{"compound": "Na3Ag2Cl5", "space_group": "Immm", "system": "(010) surface, 8.3 Å film", "method": "r2SCAN", "E_vac − E_CBM [eV]": 2.76}
{"compound": "Al1 Ga2 P3", "space_group": "I4̄m2", "system": "(100) facet, t_film = 7.7 Å", "method": "PBE+D3", "E_vac − E_CBM [eV]": 4.24}
{"compound": "Cd2PI", "space_group": "R3m", "system": "(11-20) surface, 4.3 Å film", "method": "PBEsol", "E_vac − E_CBM [eV]": 3.46}
{"compound": "ordered Hg₀.₈Zn₀.₂Te", "space_group": "I4̄m2", "system": "(100) facet, t_film = 9.3 Å", "method": "PBE", "E_vac − E_CBM [eV]": 4.32}
{"compound": "SnGeSe2", "system": "sheet", "method": "RPBE", "remark": "doubtful", "E_vac − E_CBM [eV]": 3.18}
{"compound": "KNa2SbS4", "space_group": "I-42m", "system": "(001) surface, 11.7 Å film", "method": "PBE", "E_vac − E_CBM [eV]": 3.99}
{"compound": "As1 Cl1 Mg2", "space_group": "R3m", "system": "(112̄0) facet, t_film = 10.9 Å", "method": "RPBE", "E_vac − E_CBM [eV]": 3.62}
{"compound": "Al1 F4 K1", "space_group": "I4̄m2", "system": "(100) facet, t_film = 11.0 Å", "method": "HSE06@PBE", "E_vac − E_CBM [eV]": 2.41}
{"compound": "Al1 Ga1 N1 P1", "space_group": "P3m1", "system": "(112̄0) facet, t_film = 3.5 Å", "method": "WC", "E_vac − E_CBM [eV]": 3.07}
{"compound": "Ag1 Te1 Tl1", "space_group": "Pnma", "system": "(010) facet, t_film = 9.9 Å", "method": "HSE06@PBE", "remark": "doubtful: the cells may differ in a second way, such as a distortion that only some of them made, so their differences needn't come from the stated change", "E_vac − E_CBM [eV]": 3.38}
{"compound": "W3Se5S", "system": "sheet", "method": "HSE06", "remark": "doubtful", "E_vac − E_CBM [eV]": 3.22}
{"compound": "ordered Sn₀.₅Ge₀.₅O₂", "space_group": "Cmmm", "system": "(100) facet, t_film = 12.9 Å", "method": "HSE06@PBE", "E_vac − E_CBM [eV]": 6.99}
{"compound": "Cd2SSe", "space_group": "P3m1", "system": "(11-20) surface, 6.3 Å film", "method": "HSE06", "E_vac − E_CBM [eV]": 3.66}
{"compound": "mixed-valence perovskite CsAuBr₃", "system": "(100) facet, t_film = 11.9 Å", "method": "PBE", "E_vac − E_CBM [eV]": 5.24}
{"compound": "Mo1 S1 Se1", "space_group": "P3m1", "system": "atomically thin sheet, layer count 2", "method": "rev-vdW-DF2", "E_vac − E_CBM [eV]": 4.79}
{"compound": "NaYO2", "space_group": "R-3m", "system": "(11-20) surface, 5.1 Å film", "method": "LDA", "E_vac − E_CBM [eV]": 2.30}
{"compound": "I1 Li1", "space_group": "P6₃mc", "system": "(101̄0) facet, t_film = 4.0 Å", "measured": "I1 Li1 (Fm-3m): electron affinity = 1.4 eV", "method": "PBE", "E_vac − E_CBM [eV]": 1.85}
{"compound": "Ba1 Br1 Sb1", "space_group": "Fdd2", "system": "(010) facet, t_film = 7.7 Å", "method": "PBEsol", "E_vac − E_CBM [eV]": 2.99}
{"compound": "B6 Sr1", "space_group": "Pm3̄m", "system": "(311) facet, t_film = 3.8 Å", "method": "HSE06", "E_vac − E_CBM [eV]": 3.54}
{"compound": "4H-ZnS", "space_group": "P6₃mc", "system": "(112̄0) facet, t_film = 9.6 Å", "measured": "ZnS (phase not stated): electron affinity = 3.9 eV (300 K)", "method": "PBE", "E_vac − E_CBM [eV]": 3.67}
{"compound": "cubic BAs", "system": "(110) facet, t_film = 20.4 Å", "method": "PBE", "E_vac − E_CBM [eV]": 4.75}
{"compound": "Hg1 Mg1 Se1 Te1", "space_group": "R3m", "system": "(112̄0) facet, t_film = 6.7 Å", "method": "HSE06@PBE", "E_vac − E_CBM [eV]": 3.63}
{"compound": "CaI2", "space_group": "Pnnm", "system": "(001) surface, 9.1 Å film", "method": "r2SCAN", "E_vac − E_CBM [eV]": 2.15}
{"compound": "ordered Hf₀.₅Ti₀.₅O₂", "space_group": "C2/m", "system": "(001) facet, t_film = 14.5 Å", "method": "PBE+U", "E_vac − E_CBM [eV]": 3.36}